First-principles data

crystal & space group & system & theory & mean interatomic distance between sulfur and its 6 nearest neighbouring atoms [Å] \\
\hline
ordered TiSe0.5S0.5 & Pmc2_1 & superlattice with 1/1 periodicity & PBEsol & 2.535 \\